Computed values

Nb₂Ni₆Ta₅ (R-3m) by PET-OMat-S (machine-learned potential) (remark: without LO-TO splitting) => highest Γ-point phonon frequency 331 cm⁻¹
Cu₃Ni₂Pt (Cm) by MACE-MPA-0 (machine-learned potential) (remark: without LO-TO splitting) => highest Γ-point phonon frequency 244 cm⁻¹
AgW₃ (Immm) by PET-OMat-S (machine-learned potential) (remark: without LO-TO splitting) => highest Γ-point phonon frequency 213 cm⁻¹
IrNbTaTi (F-43m) by PBEsol (remark: without LO-TO splitting) => highest Γ-point phonon frequency 260 cm⁻¹
In2GaAs2Sb (P-3m1) by PET-OMat-S (machine-learned potential) (remark: without LO-TO splitting) => highest Γ-point phonon frequency 128 cm⁻¹
Au₄CuPd₃ (C2/m) by PBEsol (remark: without LO-TO splitting) => highest Γ-point phonon frequency 199 cm⁻¹
Br₄I₂Rb₂Te (I4/m) by PET-MAD-S 1.6+D3(BJ) (machine-learned potential) (remark: without LO-TO splitting) => highest Γ-point phonon frequency 189 cm⁻¹
AsGa₄InSb₄ (Cm) by PET-MAD-S 1.6 (machine-learned potential) (remark: without LO-TO splitting) => highest Γ-point phonon frequency 238 cm⁻¹
Au₄InSn₂ (Pbam) by PBEsol (remark: without LO-TO splitting) => highest Γ-point phonon frequency 166 cm⁻¹
Pd6NiIn5 (Immm) by PET-OMat-S (machine-learned potential) (remark: without LO-TO splitting) => highest Γ-point phonon frequency 183 cm⁻¹
Ca₆OSn₂ (P-3m1) by MACE-MPA-0 (machine-learned potential) (remark: without LO-TO splitting) => highest Γ-point phonon frequency 263 cm⁻¹
Fe₄MoV₅ (P4/mmm) by MACE-MPA-0 (machine-learned potential) (remark: without LO-TO splitting) => highest Γ-point phonon frequency 318 cm⁻¹
MnSi₂VY (I-4m2) by r²SCAN (remark: doubtful; without LO-TO splitting) => highest Γ-point phonon frequency 409 cm⁻¹
RhW (P4/mmm) by PET-OMAD-S (machine-learned potential) (remark: without LO-TO splitting) => highest Γ-point phonon frequency 189 cm⁻¹
Ge₂In₃RuY₃ (P-62m) by PET-OMAD-S (machine-learned potential) (remark: without LO-TO splitting) => highest Γ-point phonon frequency 211 cm⁻¹
strontium metasilicate (Pna2₁) by MACE-MPA-0 (machine-learned potential) (remark: without LO-TO splitting) => highest Γ-point phonon frequency 1018 cm⁻¹